DFT results

Compound; Case; Functional; Remark; Base-10 logarithm of the product desorption rate constant in s⁻¹ at 250 °C; log10 of the reaction probability per surface collision at 250 °C
a-SiO₂ (4.1 OH/nm²); "reaction O-H* + Ru(EtCp)(dmpd) → O-Ru(EtCp)* + Hdmpd (Ru(EtCp)(dmpd) = (2,4-dimethylpentadienyl)(ethylcyclopentadienyl)ruthenium) at a full inhibitor layer of trimethoxy(propyl)silane (bound by Si(nPr)(OMe)3 + H* → SiC5H13O2* + CH4O; 2.8 per nm²), less one molecule per cell,, at a gas pressure of 10 Pa, in a 1.45 nm² simulation cell"; transition-state theory on r2SCAN+rVV10; "not checked against measurements; one patch of a glass that a learned potential made; the slab has a lower form; with estimated vibrations"; 7.1; -12.7